First-principles data

Calculations on Ru2AlSi (#123) with PET-OMAD-S (machine-learned potential) yield a volume of 12.6 Å^3/atom.
Calculations on Zr4AuAg (P4/mmm) with r2SCAN meta-GGA yield a volume of 21.2 Å^3/atom.
Calculations on Ag3Au3O4 (R-3m) with GGA-PBEsol yield a volume of 16.0 Å^3/atom.
Calculations on Ag2HgGeSe4 (#121) with r2SCAN+D3(BJ) yield a volume of 26.1 Å^3/atom.
With GGA-PBEsol, we obtain for K2Sb2STe3 (#1) a volume of 35.6 Å^3/atom.
With r2SCAN+D3(BJ), we obtain for BiSbTe3 (#31) a volume of 34.3 Å^3/atom.
With GGA-PBEsol, we obtain for Pd5Pt3Si (#44) a volume of 14.4 Å^3/atom.
Calculations on Mn2FePt4Ni4 (#71) with GGA-PBEsol yield a volume of 12.6 Å^3/atom.